Simulation summary

r2SCAN + T-matrix and Boltzmann transport gives Al on Si's site in 4H-SiC (P63mc) (4H polytype, hexagonal (h) Si site, charge -1, no free-carrier scattering, 1e20 defects/cm³) (remark: this method missed its lab check on dopants that give free carriers) a mean phonon-defect scattering rate at 2 THz (mass perturbation only) of 0.00011 ns⁻¹, a mean phonon-defect scattering rate at 3 THz (mass perturbation only) of 0.00059 ns⁻¹, a mean phonon-defect scattering rate at 4 THz (mass perturbation only) of 0.0020 ns⁻¹, a mean phonon-defect scattering rate at 6 THz (mass perturbation only) of 0.013 ns⁻¹, a mean phonon-defect scattering rate at 8 THz (mass perturbation only) of 0.074 ns⁻¹ and a mean phonon-defect scattering rate at 12 THz (mass perturbation only) of 0.41 ns⁻¹.